r2SCAN+rVV10 gives a short-circuited capacitor of tetragonal P4mm BaTiO3(001) with O-terminated RuO2(110) electrodes (11 cation planes thick, ending in TiO2, rutile RuO2 strained to fit the film, abrupt single-domain model, planes counted from the interface that the polarization points away from) (remark: not checked against measurements) a density of states at the Fermi level in cation plane 7 of 7.7e-05 per eV per cation, a density of states at the Fermi level in cation plane 8 of 1.8e-05 per eV per cation, a density of states at the Fermi level in cation plane 9 of 0.0011 per eV per cation, a density of states at the Fermi level in cation plane 10 of 0.00098 per eV per cation and a density of states at the Fermi level in cation plane 11 of 0.066 per eV per cation.
HISS predicts that O at an interstitial site in amorphous InGaZnO4 formed by cooling at 3 K/ps (at a site where it rests at charge 0 as a peroxide ion, with O bonded to Ga at 2.04 Å, Zn at 2.13 Å, In at 2.27 Å, and O bonded to In at 2.16 Å, In at 2.20 Å) (remark: a learned potential made the glass; not checked against measurements, and a related check on crystals missed; one site in one model; includes a lasting rearrangement of the glass) has a transition level below conduction band (0/-2) of 1.14 eV and a transition level above valence band (0/-2) of 2.26 eV.